When Hf<sub>3</sub>Zr<sub>3</sub>NiTe<sub>2</sub> (I4mm) is calculated with DFT (r2SCAN), the ρ is 9.01 g/cc, the signed distance to the hull of all other phases (positive above) is 269 meV/atom, the crystal binding energy relative to isolated atoms is 5.41 eV/atom and the electronic density of states at the Fermi level N(E<sub>F</sub>) is 1.03 per eV per atom.

When half-Heusler LuPtSb (F-43m) is calculated with DFT (r2SCAN), the ρ is 11.93 g/cc, the signed distance to the hull of all other phases (positive above) is -215 meV/atom and the crystal binding energy relative to isolated atoms is 5.50 eV/atom.

We ran DFT (r2SCAN) on L12 Ni3Ge (Pm-3m) and found that its ρ is 9.37 g/cc, its signed distance to the hull of all other phases (positive above) is -38 meV/atom, its crystal binding energy relative to isolated atoms is 4.70 eV/atom and its electronic density of states at the Fermi level N(E<sub>F</sub>) is 0.53 per eV per atom.

When YPtN (F-43m) is calculated with r²SCAN+D4, the ρ is 10.54 g/cc, the signed distance to the hull of all other phases (positive above) is 841 meV/atom and the electronic density of states at the Fermi level N(E<sub>F</sub>) is 0.24 per eV per atom.